Calculations on La2Ni7 in R-3m with r2SCAN meta-GGA yield a log-log slope of magnetic moment versus volume of 2.37 and a bulk modulus of 130 GPa.